formula, functional, adiabatic detrapping energy of the first captured electron [eV], U value of the defect [eV], binding energy E_bind [eV]
defect complex of a threefold-coordinated vacancy and an adjacent titanium impurity in HfO2 at Δμ(O) = −1.7 eV, "VASP (HSE06 single points, Freysoldt)", 2.26, 0.222, 0.456